{"compound": "K2CoH5", "space_group": "I4mm", "method": "r2SCAN meta-GGA", "enthalpy of formation [eV/atom]": -0.14}
{"compound": "Mo2LiO4", "space_group": "P4122", "method": "r2SCAN+U", "enthalpy of formation [eV/atom]": -2.02}
{"compound": "AlMnIr2", "space_group": "Pm-3m", "method": "r2SCAN meta-GGA", "enthalpy of formation [eV/atom]": -0.74}
{"compound": "MnNiSe2", "space_group": "R3m", "method": "r2SCAN+rVV10", "enthalpy of formation [eV/atom]": -0.52}
{"compound": "Hg2CmF7", "space_group": "Aem2", "method": "r2SCAN meta-GGA", "enthalpy of formation [eV/atom]": -2.63}
{"compound": "Ti16Ge7C6", "space_group": "P3m1", "method": "r2SCAN meta-GGA", "enthalpy of formation [eV/atom]": -0.75}
{"compound": "La2Ni2I", "space_group": "I4/mmm", "method": "r2SCAN meta-GGA", "enthalpy of formation [eV/atom]": -0.52}
{"compound": "ZnSr2PN", "space_group": "P63/mmc", "method": "r2SCAN meta-GGA", "enthalpy of formation [eV/atom]": -0.86}
{"compound": "ReF4", "space_group": "I4/mmm", "method": "r2SCAN meta-GGA", "enthalpy of formation [eV/atom]": -2.15}
{"compound": "HfPt6Cu", "space_group": "Fm-3m", "method": "DFT (PBE)", "enthalpy of formation [eV/atom]": -0.55}
{"compound": "Rh2BaSbAs", "space_group": "I4mm", "method": "r2SCAN meta-GGA", "enthalpy of formation [eV/atom]": -0.86}
{"compound": "UWO6", "space_group": "C2/c", "method": "r2SCAN meta-GGA", "enthalpy of formation [eV/atom]": -2.75}
{"compound": "Y3SbTe2Cl2", "space_group": "Cmmm", "method": "r2SCAN+rVV10", "enthalpy of formation [eV/atom]": -1.91}
{"compound": "FeRbCl3", "space_group": "I4/mcm", "method": "r2SCAN meta-GGA", "enthalpy of formation [eV/atom]": -1.59}
{"compound": "L12 Ru3Nb", "method": "DFT (PBE)", "enthalpy of formation [eV/atom]": -0.13}
{"compound": "HfGeTe", "space_group": "P4/nmm", "method": "r2SCAN meta-GGA", "enthalpy of formation [eV/atom]": -0.76}